[HSE06-D3(BJ)//r2SCAN+rVV10] α-quartz SiO2(0001) with 9.7 geminal silanols per nm², etch step (*O)2Si(OH)2 + H2O(g) + NH3(g) → (*O)Si(OH)3 + *OH + NH3(g) (H2O breaking the Si-O back bond, with NH3 as the proton's relay), 1.44 nm² cell (remark: r2SCAN+rVV10 missed its lab check on barriers): activation barrier (from the adsorbed state) = 1.48 eV, transition-state energy (relative to the separated reactants) = 0.36 eV, reverse barrier (from the adsorbed products) = 0.14 eV
[HSE06-D3(BJ)//r2SCAN+rVV10 with a ωB97M-V cluster correction] Cl-terminated Si(100)-(2×1), one Cl per dimer atom, etch step (*Si)SiCl3 + HCl(g) → *SiH + SiCl4(g) (HCl breaking the last Si-Si back bond; once the site has reacted with 2 Cl2; Ge in place of one of the site's Si neighbours), A = 1.18 nm² per surface cell (remark: r2SCAN+rVV10 missed its lab check on barriers; a barrierless path may exist; a higher saddle may lie on the way; a lower path may exist; includes the strain of a crowded layer; other bonds change too; the saddle covers only a later part of the step): activation barrier (from the start of the path) = 1.52 eV, transition-state energy (relative to the separated reactants) = 0.29 eV